DFT results

## amorphous indium gallium zinc oxide with an atomic ratio of In:Ga:Zn = 5:1:6, O atom (bonded to 2 In and 2 Zn; 3.52 Å from the defect) at an O vacancy (charge +2; the missing O was bonded to 3 In and 1 Zn; nearest metals In at 2.4 Å, In at 2.5 Å, Zn at 2.7 Å, In at 2.9 Å and Zn at 3.1 Å)
LAK on r2SCAN geometries results
remark: such values missed their lab check; a learned potential made the glass
¹⁷O QCC (C_Q): 2.61 MHz

## a-InGaZnO4 model prepared by cooling at 3 K/ps, O atom (bonded to 1 In and 2 Ga; 3.84 Å from the defect) at an O vacancy holding two H (charge +2; as one H on metal and a hydroxyl; the missing O was bonded to 1 In, 1 Ga and 1 Zn; nearest metals In at 2.0 Å, Ga at 2.0 Å, Zn at 2.5 Å, Zn at 2.9 Å and Ga at 2.9 Å)
LAK on r2SCAN geometries results
remark: such values missed their lab check; a learned potential made the glass
¹⁷O QCC (C_Q): 3.25 MHz

## Rh2Si (Pnma), (101) face, outer planes as cut: Rh/Rh/Rh/Si at depths of 0.0/0.2/0.4/0.7 Å, number 2 by rising energy of 2 such terminations, which differ deeper down, axes: 5.5 × 3.9 × 7.4 Å
rev-vdW-DF2 results
remark: not checked against measurements
specific surface energy (at mid-range chemical potentials): 2.92 J/m^2
specific surface energy (Si-poor limit): 2.71 J/m^2
specific surface energy (Si-rich limit): 3.13 J/m^2

## aqueous conversion of [Fe(C6H4O2)(OH)(H2O)3] (distorted octahedral, sextet, ligand bound by 2 phenolic O) to [Fe(C6H5O2)(OH)2(H2O)2] (octahedral, sextet, ligand bound by 1 phenolic O and 1 phenolic OH, protonated at coordinated phenolic O), balanced by liquid water; ligand, in any protonation state: catecholate
LC-ωPBE-D3(BJ)/SMD//B3LYP-D4 with no outer waters results
remark: not checked against measurements
standard Gibbs free energy change at 25 °C: 14.6 kJ mol⁻¹

## Ta_4 cluster on the clean GaN(10-10) surface, putative global minimum, unreacted with the surface
HSE06+D3(BJ)//r2SCAN+rVV10 results
remark: the same calculation in r2SCAN+rVV10 missed its lab check; rests on an intact structure that is metastable against reacting with the surface; the flat form isn't level
energy gain per atom on clustering of isolated adatoms (positive if clustering is favourable): 0.47 eV
binding energy per atom relative to free atoms (positive = bound): 6.37 eV
fragmentation energy into adsorbed clusters of 2 and 2 atoms: 2.87 eV

## macedonite (lead titanium oxide), As on the O site, Wyckoff 1b site, 1-fold coordinated by Ti, mean neighbour distance 1.76 Å
r2SCAN with HSE06 band edges results
remark: a charge may not be stable; this method missed its lab check on levels
ZPL position for electron capture by a center of charge 0: 1.56 eV
Franck-Condon shift d_FC for capture of an electron by a center of charge 0: 0.53 eV
average phonon energy for electron capture in charge state 0: 46 meV
lower limit on the Huang–Rhys factor for electron capture by a center of charge 0: 11.5
classical barrier height E_b for radiationless electron capture at defect charge 0: 0.49 eV
PL FWHM (300 K, electron capture, initial charge 0): 0.44 eV

## polar dissociation of an isolated AsHF2 molecule to AsHF⁺ and F⁻ by electron impact
B2GP-PLYP-D3(BJ)//ωB97X-D3(BJ) results
remark: not checked against measurements
reaction threshold energy from thermochemistry at 0 K: 10.45 eV

## hydroxylated α-quartz SiO2(0001) surface with a geminal silanol density of 9.7 OH/nm², etch step (*O)2Si(OH)2 + SF4(g) → (*O)2SiF(OH) + SF3(OH)(g) (SF4 replacing OH), cell area 1.44 nm²
rev-vdW-DF2//r2SCAN+rVV10 results
remark: not checked against measurements
pre-reaction adsorption energy, negative for a bound state: -0.24 eV
ΔE_rxn (separated reactants → separated products): -0.27 eV
overall reaction energy at the most favorable site found, separated reactants to separated products: -0.36 eV
E(adsorbed products) − E(separated reactants): -0.17 eV
desorption energy (E_des) of the gas-phase product: -0.10 eV